Task: estimate the DD-RSH-CAM result for a W interstitial in AlInP₂ (P4̄m2, #115).
Answer: nearest-neighbour W–P distance, charge state +3 2.39 Å, nearest-neighbour W–P distance, charge state +2 2.61 Å, nearest-neighbour W–Al distance, charge state +1 2.57 Å and nearest-neighbour W–Al distance, charge state 0 2.56 Å

Q: What does r2SCAN meta-GGA give for Ga on Zr's site next to Si on Zr's site in monoclinic ZrO2 (P21/c) (charge -1)?
A: The Bader partial charge q on one zirconium atom lying 4.0 Å from the defect center is 2.66 e, the Bader partial charge q on one oxygen atom lying 4.4 Å from the defect center is -1.30 e, the Bader partial charge q on one zirconium atom lying 4.6 Å from the defect center is 2.65 e, the Bader partial charge q on one zirconium atom lying 5.0 Å from the defect center is 2.67 e, the Bader partial charge q on one zirconium atom lying 5.3 Å from the defect center is 2.66 e and the Bader partial charge q on one oxygen atom lying 6.0 Å from the defect center is -1.30 e.